DFT results

Ga3AlP4 (space group P-43m), vanadium (V, which isn't a vacancy) on Al's site, an ordered alloy / HSE / V–P nearest-neighbour bond length for charge -1 2.40 Å / magnitude of the V displacement from its lattice site for defect charge -1 0.14 Å